Simulation summary

monoclinic hafnium zirconium nitride (Hf2Zr2N3) (space group C2/m) by DFT (r2SCAN) → heat of formation -1.70 eV/atom
orthorhombic Sn8Ge7WF48 (space group Fmmm) by r²SCAN0 → heat of formation -2.59 eV/atom
BaZrO3 (space group P63/mmc) by DFT (r2SCAN) → heat of formation -3.54 eV/atom; vs experiment: BaZrO3 (Pm-3m): formation enthalpy -1779.5 kJ/mol (298 K)
monoclinic BaMo(AsO4)2 (space group C2/m) by r²SCAN+U → heat of formation -2.02 eV/atom
K3Ta3O6(BO3)2 (space group P-62m) by hybrid DFT (HSE06) → heat of formation -2.73 eV/atom
orthorhombic Ca-Pd-Al compound Ca3Pd2Al9 (space group Immm) by r²SCAN+rVV10 → heat of formation -0.49 eV/atom
RhCu2 (space group P-3m1) by DFT (r2SCAN) → heat of formation 0.03 eV/atom
cubic Ho-Zr-Co compound HoZrCo4 (space group F-43m) by DFT (r2SCAN) → heat of formation -0.16 eV/atom
tetragonal silver copper aluminum sulfide (AgCuAl2S4) (space group I-42m) by hybrid DFT (HSE06) → heat of formation -0.91 eV/atom
orthorhombic Ba-Ag-Ga compound BaAg3Ga2 (space group Cmcm) by DFT (r2SCAN) → heat of formation -0.27 eV/atom
monoclinic Ag2HgSnSe2S2 (space group Pc) by hybrid DFT (HSE06) → heat of formation -0.34 eV/atom
tetragonal barium tritelluride (BaTe3) (space group P-42_1m) by DFT (r2SCAN) → heat of formation -1.07 eV/atom
rhombohedral Sc-V-Al compound Sc2VAl3 (space group R-3m) by DFT (r2SCAN) → heat of formation -0.47 eV/atom
hexagonal Mn-Fe-Ga compound MnFeGa (space group P6_3/mmc) by DFT (r2SCAN) → heat of formation -0.10 eV/atom
orthorhombic manganese nickel phosphide (MnNiP2) (space group Pmc2_1), spin polarization neglected by DFT (r2SCAN) → heat of formation -0.44 eV/atom
monoclinic CaLa2GeO6 (space group P2_1/c) by DFT (r2SCAN) → heat of formation -3.13 eV/atom
orthorhombic titanium niobium oxide (Ti7NbO16) (space group Immm) by r²SCANh → heat of formation -3.28 eV/atom
BiSe2 (space group P21/c), no spin by DFT (r2SCAN) → heat of formation -0.29 eV/atom
alpha-zirconium monosilicide (space group Pnma) by DFT (r2SCAN) → heat of formation -0.98 eV/atom; vs experiment: formation enthalpy -37 kcal/mol (FeB type, 298 K)
orthorhombic scandium indium sulfide (ScInS3) (space group Cmc2_1) by DFT (r2SCAN) → heat of formation -1.44 eV/atom
Sc2Ir2O7 (space group Fd-3m) by DFT (r2SCAN) → heat of formation -2.18 eV/atom
cubic hafnium zinc nitride (Hf6Zn6N) (space group Fd-3m) by r²SCAN+rVV10 → heat of formation -0.57 eV/atom
orthorhombic Cs10AsPS8Cl4 (space group Imm2) by HSEsol → heat of formation -1.38 eV/atom
orthorhombic sodium nickel chromium fluoride (Na2NiCrF7) (space group Imma) by hybrid DFT (HSE06) → heat of formation -2.87 eV/atom